Computed values

r2SCAN meta-GGA predicts that SrPt2CuAl in I-4m2, tetragonal has a Bader partial charge averaged over Sr sites of 1.42 e, a Bader partial charge averaged over Pt sites of -1.70 e, a Bader partial charge averaged over Cu sites of 0.12 e and a Bader partial charge averaged over Al sites of 1.87 e.

r2SCAN meta-GGA gives U2Ni3CuSi4 in P-4m2, tetragonal a Bader partial charge averaged over U sites of 1.58 e, a Bader partial charge averaged over Ni sites of -0.82 e, a Bader partial charge averaged over Cu sites of -0.40 e and a Bader partial charge averaged over Si sites of -0.08 e.